Computed values

crystal & symmetry & theory & remark & result \\
\hline
Cu2HgSnTe2Se2 & C2 & r2SCAN+rVV10 & without scattering by electrons & r2SCAN phonon thermal conductivity in the a direction at room temperature from Boltzmann transport theory 1.63 W/m·K; r2SCAN lattice thermal conductivity κ$_L$ in the b direction at room temperature from the phonon Boltzmann equation 2.07 W/m·K; c-axis lattice thermal conductivity at room temperature from the Boltzmann transport equation with r2SCAN 1.97 W/m·K; r2SCAN-BTE orientationally averaged lattice thermal conductivity at room temperature in the isotopically pure limit 1.84 W/m·K; lattice thermal conductivity along the most conductive direction at room temperature (BTE, r2SCAN) 2.07 W/m·K \\
Sr$_5$Sn$_2$P$_6$ & Pbam, no. 55 & r2SCAN+rVV10 & - & r2SCAN phonon thermal conductivity in the a direction at room temperature from Boltzmann transport theory 2.32 W/m·K; r2SCAN lattice thermal conductivity κ$_L$ in the b direction at room temperature from the phonon Boltzmann equation 2.31 W/m·K; c-axis lattice thermal conductivity at room temperature from the Boltzmann transport equation with r2SCAN 4.65 W/m·K; mean free path above which phonons carry half of the heat at room temperature (Boltzmann transport, r²SCAN) 33.5 nm; r2SCAN-BTE orientationally averaged lattice thermal conductivity at room temperature in the isotopically pure limit 3.12 W/m·K; fractional four-phonon contribution to the inverse lifetime of heat-carrying phonons at room temperature from Boltzmann transport theory at the r2SCAN level 6.2 % \\
Tl2Cu2HfS4 & C2/m & DFT-r2SCAN & - & r2SCAN phonon thermal conductivity in the a direction at room temperature from Boltzmann transport theory 0.82 W/m·K; r2SCAN lattice thermal conductivity κ$_L$ in the b direction at room temperature from the phonon Boltzmann equation 1.26 W/m·K; c-axis lattice thermal conductivity at room temperature from the Boltzmann transport equation with r2SCAN 0.43 W/m·K; mean free path above which phonons carry half of the heat at room temperature (Boltzmann transport, r²SCAN) 4.1 nm; r2SCAN-BTE orientationally averaged lattice thermal conductivity at room temperature in the isotopically pure limit 0.84 W/m·K; fractional four-phonon contribution to the inverse lifetime of heat-carrying phonons at room temperature from Boltzmann transport theory at the r2SCAN level 24.2 % \\
In$_3$AlP$_4$ & P$\bar{4}$3m, no. 215 & r2SCAN+rVV10 & - & r2SCAN phonon thermal conductivity in the a direction at room temperature from Boltzmann transport theory 37.70 W/m·K; r2SCAN lattice thermal conductivity κ$_L$ in the b direction at room temperature from the phonon Boltzmann equation 37.70 W/m·K; c-axis lattice thermal conductivity at room temperature from the Boltzmann transport equation with r2SCAN 37.70 W/m·K; mean free path above which phonons carry half of the heat at room temperature (Boltzmann transport, r²SCAN) 430.0 nm; r2SCAN-BTE orientationally averaged lattice thermal conductivity at room temperature in the isotopically pure limit 37.96 W/m·K; fractional four-phonon contribution to the inverse lifetime of heat-carrying phonons at room temperature from Boltzmann transport theory at the r2SCAN level 20.6 % \\
SrMg$_3$GeN$_4$ & I4$_1$/a, no. 88 & DFT-r2SCAN & - & r2SCAN phonon thermal conductivity in the a direction at room temperature from Boltzmann transport theory 3.45 W/m·K; r2SCAN lattice thermal conductivity κ$_L$ in the b direction at room temperature from the phonon Boltzmann equation 3.45 W/m·K; c-axis lattice thermal conductivity at room temperature from the Boltzmann transport equation with r2SCAN 3.78 W/m·K; mean free path above which phonons carry half of the heat at room temperature (Boltzmann transport, r²SCAN) 75.6 nm; r2SCAN-BTE orientationally averaged lattice thermal conductivity at room temperature in the isotopically pure limit 3.59 W/m·K; fractional four-phonon contribution to the inverse lifetime of heat-carrying phonons at room temperature from Boltzmann transport theory at the r2SCAN level 7.0 % \\
In$_2$SnSe & I$\bar{4}$2d, no. 122 & r2SCAN+rVV10 & without scattering by electrons & r2SCAN phonon thermal conductivity in the a direction at room temperature from Boltzmann transport theory 4.08 W/m·K; r2SCAN lattice thermal conductivity κ$_L$ in the b direction at room temperature from the phonon Boltzmann equation 4.08 W/m·K; c-axis lattice thermal conductivity at room temperature from the Boltzmann transport equation with r2SCAN 3.71 W/m·K; r2SCAN-BTE orientationally averaged lattice thermal conductivity at room temperature in the isotopically pure limit 3.98 W/m·K; lattice thermal conductivity along the most conductive direction at room temperature (BTE, r2SCAN) 4.08 W/m·K \\
ZnAl10O16 & R3m & DFT-r2SCAN & - & r2SCAN phonon thermal conductivity in the a direction at room temperature from Boltzmann transport theory 21.97 W/m·K; r2SCAN lattice thermal conductivity κ$_L$ in the b direction at room temperature from the phonon Boltzmann equation 21.97 W/m·K; c-axis lattice thermal conductivity at room temperature from the Boltzmann transport equation with r2SCAN 22.06 W/m·K; mean free path above which phonons carry half of the heat at room temperature (Boltzmann transport, r²SCAN) 108.5 nm; r2SCAN-BTE orientationally averaged lattice thermal conductivity at room temperature in the isotopically pure limit 22.58 W/m·K; fractional four-phonon contribution to the inverse lifetime of heat-carrying phonons at room temperature from Boltzmann transport theory at the r2SCAN level 2.2 % \\
K$_3$SbSe$_4$ & R3c, no. 161 & r2SCAN+rVV10 & - & r2SCAN phonon thermal conductivity in the a direction at room temperature from Boltzmann transport theory 0.35 W/m·K; r2SCAN lattice thermal conductivity κ$_L$ in the b direction at room temperature from the phonon Boltzmann equation 0.35 W/m·K; c-axis lattice thermal conductivity at room temperature from the Boltzmann transport equation with r2SCAN 0.32 W/m·K; mean free path above which phonons carry half of the heat at room temperature (Boltzmann transport, r²SCAN) 1.7 nm; r2SCAN-BTE orientationally averaged lattice thermal conductivity at room temperature in the isotopically pure limit 0.34 W/m·K; fractional four-phonon contribution to the inverse lifetime of heat-carrying phonons at room temperature from Boltzmann transport theory at the r2SCAN level 31.2 % \\
MgCuSb & Pnma, no. 62 & DFT-r2SCAN & without scattering by electrons; metallic, and in good metals electrons carry most of the heat; the lattice part leaves out scattering by electrons, so may be too high & r2SCAN phonon thermal conductivity in the a direction at room temperature from Boltzmann transport theory 0.68 W/m·K; r2SCAN lattice thermal conductivity κ$_L$ in the b direction at room temperature from the phonon Boltzmann equation 0.80 W/m·K; c-axis lattice thermal conductivity at room temperature from the Boltzmann transport equation with r2SCAN 0.73 W/m·K; r2SCAN-BTE orientationally averaged lattice thermal conductivity at room temperature in the isotopically pure limit 0.74 W/m·K; lattice thermal conductivity along the most conductive direction at room temperature (BTE, r2SCAN) 0.80 W/m·K \\
ilmenite NaNbO$_3$ & - & DFT-r2SCAN & - & r2SCAN phonon thermal conductivity in the a direction at room temperature from Boltzmann transport theory 6.12 W/m·K; r2SCAN lattice thermal conductivity κ$_L$ in the b direction at room temperature from the phonon Boltzmann equation 6.12 W/m·K; c-axis lattice thermal conductivity at room temperature from the Boltzmann transport equation with r2SCAN 2.91 W/m·K; mean free path above which phonons carry half of the heat at room temperature (Boltzmann transport, r²SCAN) 22.9 nm; r2SCAN-BTE orientationally averaged lattice thermal conductivity at room temperature in the isotopically pure limit 5.05 W/m·K; fractional four-phonon contribution to the inverse lifetime of heat-carrying phonons at room temperature from Boltzmann transport theory at the r2SCAN level 7.0 % \\
LuAsO$_4$ & I4$_1$/amd, no. 141 & DFT-r2SCAN & - & r2SCAN phonon thermal conductivity in the a direction at room temperature from Boltzmann transport theory 9.76 W/m·K; r2SCAN lattice thermal conductivity κ$_L$ in the b direction at room temperature from the phonon Boltzmann equation 9.76 W/m·K; c-axis lattice thermal conductivity at room temperature from the Boltzmann transport equation with r2SCAN 12.43 W/m·K; mean free path above which phonons carry half of the heat at room temperature (Boltzmann transport, r²SCAN) 50.6 nm; r2SCAN-BTE orientationally averaged lattice thermal conductivity at room temperature in the isotopically pure limit 10.66 W/m·K; fractional four-phonon contribution to the inverse lifetime of heat-carrying phonons at room temperature from Boltzmann transport theory at the r2SCAN level 4.3 % \\
HgBe3Te4 & P-43m & DFT-r2SCAN & - & r2SCAN phonon thermal conductivity in the a direction at room temperature from Boltzmann transport theory 6.60 W/m·K; r2SCAN lattice thermal conductivity κ$_L$ in the b direction at room temperature from the phonon Boltzmann equation 6.60 W/m·K; c-axis lattice thermal conductivity at room temperature from the Boltzmann transport equation with r2SCAN 6.60 W/m·K; mean free path above which phonons carry half of the heat at room temperature (Boltzmann transport, r²SCAN) 52.7 nm; r2SCAN-BTE orientationally averaged lattice thermal conductivity at room temperature in the isotopically pure limit 6.86 W/m·K; fractional four-phonon contribution to the inverse lifetime of heat-carrying phonons at room temperature from Boltzmann transport theory at the r2SCAN level 12.5 % \\